DFT results

vdW-DF-cx run on Ti2GeSi3 [C2], -3% biaxial strain in the (001) plane finished: near-Fermi-level density of states (DOS, window half-width ≈ 0.2 eV) = 0.369 states/eV per atom
DFT (PBE) run on Sr2CuCl4I2 [I4/mmm], at p = 1.5 GPa finished: near-Fermi-level density of states (DOS, window half-width ≈ 0.2 eV) = 0.459 states/eV per atom